DFT results

When the (11-20) LiBaP surface in P6<sub>3</sub>/mmc, #194 (4.5 Å film) is calculated with HSEsol, the calculated energy band gap is 0.71 eV.
When HfTi<sub>2</sub>SiO<sub>8</sub> in Imm2, #44 is calculated with LAK, the calculated energy band gap is 2.31 eV.
We ran rVV10 on a sheet of Li<sub>2</sub>PdBr<sub>6</sub> in P-31m, #162 (4 layers) and found that its calculated energy band gap is 0.97 eV.
We ran HSEsol on the (110) Sc<sub>4</sub>PdIn<sub>3</sub> surface in P4/mmm, #123 (4.6 Å film) and found that its calculated energy band gap is 0.00 eV.
When ScIn<sub>3</sub>S<sub>6</sub> in P2<sub>1</sub>/m, #11 is calculated with HSE06 hybrid DFT, the calculated energy band gap is 2.11 eV.
We ran DFT-LDA on the (110) FeCoSb<sub>4</sub> surface in P2/m, #10 (11.2 Å film) and found that its calculated energy band gap is 0.00 eV.
We ran BEEF-vdW on the (100) Co<sub>3</sub>Al<sub>2</sub>B<sub>2</sub> surface in Cmmm, #65 (7.3 Å film) and found that its calculated energy band gap is 0.00 eV.
When the (001) HfCoAl<sub>2</sub> surface in Cmcm, #63 (6.6 Å film) is calculated with HSE06 hybrid DFT, the calculated energy band gap is 0.00 eV.
We ran HSEsol on the (101) surface of BaLa4 in I4/mmm (11.0 Å film) and found that its calculated energy band gap is 0.00 eV.
When the (100) surface of Mg2Cd3S4Se in Imm2 (8.2 Å film) is calculated with HSE03, the calculated energy band gap is 2.88 eV.
When the (110) ScZrRuCo surface in F-43m, #216 (4.5 Å film) is calculated with HSE06 hybrid DFT, the calculated energy band gap is 0.00 eV.
When the (001) BaAs<sub>2</sub>P surface in C2/m, #12 (9.0 Å film) is calculated with r2SCAN meta-GGA, the calculated energy band gap is 0.15 eV.